DFT results

model Ru native oxide: disordered RuO2 overlayer on Ru(0001), 3.8 OH per nm², TiCl4 adsorbed, A = 1.57 nm² per cell by r2SCAN+rVV10 (remark: one patch of a glass that a learned potential made; the reference surface relaxed to a lower form) => nearest-neighbor distance from the molecule's Ti to surface O 1.80 Å, nearest-neighbor distance from the molecule's Cl to surface Ru 2.44 Å, nearest-neighbor distance from the molecule's Cl to surface H 2.07 Å, Δd_max(Ti–Cl)/d_0 upon adsorption 18 %, total Bader charge of the adsorbed molecule -0.09 e
amorphous SiO2 with a methylated surface, used as a model of SiOCH, having 2.8 Si-CH3 and 1.4 OH per square nanometer, TiBr4 adsorbed, A = 1.45 nm² per cell by r2SCAN+rVV10 (remark: one patch of a glass that a learned potential made; the slab may have a lower form) => nearest-neighbor distance from the molecule's Ti to surface O 2.30 Å, Δd_max(Ti–Br)/d_0 upon adsorption 4 %, total Bader charge of the adsorbed molecule 0.01 e